DFT results

Within LDA, CdSeTe2Zn2 in P2, No. 3 (+1.2% uniaxial strain along [010]) is found to have a total energy per atom referenced to zero strain of 0.744 meV atom⁻¹ and a tension-positive uniaxial stress of 0.805 GPa.